DFT results

Task: estimate the PBEsol result for Ge2Sb2SeSTe3 (Cm).
Answer: mean distance from Se to its 5 nearest neighbours 2.875 Å and mean distance from S to its 5 nearest neighbours 2.854 Å

Q: What does PBEsol give for a Va_O[0] center (site 2 of 4) in ZrSiO4 (Imm2) (relative to the pure elements, supercell of 36 atoms)?
A: The formation energy is 5.36 eV.

Task: estimate the PBE result for Sn(100) (Imma) (8.6 Å slab).
Answer: surface energy 0.38 J/m²
In experiments on Sn (I41/amd), the mean surface energy is 0.685 J/m² (in Sn vapour, wire stretching).

Q: What does r2SCAN give for a Ta_Zr center in ZrTi2N3 (P-3m1) (substitution level 1/4)?
A: The lattice constant a is 3.073 Å, the lattice constant c is 7.532 Å, the mean distance from the doped site to its 6 nearest neighbours is 2.207 Å and the change in volume per atom is -1.108 %.